Calculated properties

At the PBEsol level, randomly placed Ge atoms on W sites in W (Im-3m) (12.0 per 100 lattice sites) shows a typical spacing from one germanium atom to the closest other germanium atom of 3.05 Å, a typical nearest-neighbor distance from Ge to W of 2.68 Å and a typical spacing from one tungsten atom to the closest other tungsten atom of 2.69 Å.
According to PBEsol, randomly placed Ge atoms on Al sites in Al3Sc (Pm-3m) (5.8 per 100 lattice sites, or 8% of the Al sites) has a typical spacing from one germanium atom to the closest other germanium atom of 3.38 Å, a typical nearest-neighbor distance from Ge to Sc of 2.81 Å, a typical nearest-neighbor distance from Ge to Al of 2.86 Å, a typical spacing from one scandium atom to the closest other scandium atom of 4.01 Å, a typical nearest-neighbor distance from Sc to Al of 2.86 Å and a typical spacing from one aluminum atom to the closest other aluminum atom of 2.85 Å.